Calculations on Rb2Fe2Br7 (rubidium iron bromide) [P1] with r2SCAN+U+rVV10 shifted to the HSE06 gap yield a refractive index at 589 nm (at 39° from a) of 1.93, a refractive index at 589 nm (at 56° from b) of 2.02 and a refractive index at 589 nm (at 36° from c) of 2.14.
With r2SCAN+rVV10 and r2SCAN, we obtain for InSb3S6 [P21/m] a hole polaron mass of 1.5 m_e.
With r2SCAN, we obtain for La4Pt3 [R-3c] a field gradient Vzz (Pt) of 24.8 ×10²¹ V/m² and a field gradient's asymmetry (Pt) of 0.35.
With r2SCAN, we obtain for recoil-free γ-ray resonance absorption by gold-197 in Pd-Au-Sn compound Pd6AuSn2 [C2/m] a quadrupole splitting (Au) of -0.31 mm/s, a field gradient Vzz (Au) of -2.71 ×10²¹ V/m² and a field gradient's asymmetry (Au) of 0.75.
Calculations on TlCuCrS3 [P21/m] with r2SCAN + spin-orbit coupling yield a magnetic anisotropy constant of 0.0017 MJ/m³ and a magnetic anisotropy energy of 0.0013 meV per magnetic atom.
Calculations on Mg2Hg [Pnma] with r2SCAN yield a field gradient Vzz (Hg) of 18.2 ×10²¹ V/m², a field gradient's asymmetry (Hg) of 0.46, a quadrupole coupling size (Hg) of 170 MHz and a highest NQR line (Hg) of 88.2 MHz.
Calculations on the B_i defect in CsTaB2O6 [Pmn21] with r2SCAN with HSE06 band edges (remark: further charges may be stable) yield a zero phonon line (hole capture at charge +2) of 3.51 eV, a relaxation energy (hole capture at charge +2) of 1.09 eV and an emission peak if radiative (hole capture at charge +2) of 2.42 eV.
With r2SCAN0, we obtain for Sm4GaSbS9 [Aea2] a formation energy of -1.90 eV per atom.
With r2SCAN, we obtain for TiCrRh6 [P4/mmm] a Neel temperature of 384 K, a mean field temperature of 479 K, a Curie Weiss temperature of -76 K, a magnon bandwidth of 251 meV and a fastest magnon speed of 60 km/s.
Calculations on the La-Ir-Cu compound La2IrCu3 [Fmmm] with r2SCAN yield a field gradient Vzz (Ir) of 20.7 ×10²¹ V/m², a field gradient's asymmetry (Ir) of 0.76, a quadrupole coupling size (Ir) of 408 MHz and a highest NQR line (Ir) of 223 MHz.
Calculations on Ba7Bi(BO3)6 [R-3] with r2SCAN shifted to the HSE06 gap yield a birefringence at 589 nm of 0.077 and an onset of direct absorption at 1 per μm of 1.15 eV.
With r2SCAN, we obtain for CaAlAsO [P63mc] (remark: signs depend on the cell's orientation) a Pockels coefficient (r33) of -0.05 pm/V.
With HSE06 + spin-orbit coupling, we obtain for Sn4TeS3 [Pm] a undoped conductivity over relaxation time (300 K) of 6.4e-06 ×10¹⁸ per Ω m s.
Calculations on K2CoSe2 (potassium cobalt selenide) [Ibam] with r2SCAN yield a slowest magnon speed of 1.7 km/s.
With r2SCAN + spin-orbit coupling, we obtain for ferric phosphate [Cmcm] a magnetic anisotropy constant of 0.12 MJ/m³ and a magnetic anisotropy energy of 0.047 meV per magnetic atom.
With r2SCAN, we obtain for ZrFeAs (zirconium iron arsenide) [Pnma] a Neel temperature of 553 K and a slowest magnon speed of 17 km/s.